{"compound": "rhombohedral GaAl4As2Sb3", "space_group": "#160", "method": "r²SCAN", "lattice parameter a [angstrom]": 4.224, "length of lattice vector c [angstrom]": 51.72}
{"compound": "Sn2Ge3SSe4", "space_group": "Cm", "method": "PBEsol", "remark": "doubtful: the cells may differ in a second way, such as a distortion that only some of them made, so their differences needn't come from the stated change", "lattice parameter a [angstrom]": 7.007, "unit-cell parameter b [angstrom]": 3.997, "length of lattice vector c [angstrom]": 16.63, "mean nearest-neighbor separation [angstrom]": 2.689}